Computed values

Within HSE06-D3(BJ)//r2SCAN+rVV10, the ligand transfer F* + TiCl4 → Cl* + TiFCl3, which hands Cl to a top Al atom (originally bonded to 2 O and 2 F) on fluorinated α-Al2O3(0001) with 10.2 F/nm² (1.37 nm² cell) (remark: not checked against measurements; the starting site has a lower form) is found to have an energy of the most stable bound state found, relative to the separated reactants of -1.20 eV and a reaction energy from the most stable bound state found to the separated products of 1.14 eV. Within r2SCAN+rVV10, the ligand transfer F* + SiHCl(CH3)2 → Cl* + SiHF(CH3)2, which hands Cl to the added Zn atom (originally bonded to 5 F) on (110) surface of ZnF2 with one extra ZnF2 unit (1.65 nm² cell) (remark: not checked against measurements) is found to have an energy of the most stable bound state found, relative to the separated reactants of -1.71 eV. The ligand transfer F* + AlCl2(CH3) → Cl* + AlFCl(CH3), which hands Cl to a top Hf atom (originally bonded to 5 F and 3 O) on surface-fluorinated monoclinic HfO2(-111) (F coverage: 18.3 atoms/nm²) (1.31 nm² cell) was studied in RPBE//r2SCAN+rVV10 (remark: not checked against measurements; the starting site has a lower form; the surface is metastable, as it has a lower form), where its energy of the most stable bound state found, relative to the separated reactants equals -0.02 eV. The ligand transfer F* + GeCl4 → Cl* + GeFCl3, which hands Cl to a top Zn atom (originally bonded to 4 F and 1 O) on fluorinated wurtzite ZnO(10-10), with 11.9 F per nm² (1.34 nm² cell) was studied in r2SCAN+rVV10 (remark: not checked against measurements; the surface is metastable, as it has a lower form), where its energy of the most stable bound state found, relative to the separated reactants equals -1.24 eV and its reaction energy from the most stable bound state found to the separated products equals 0.78 eV.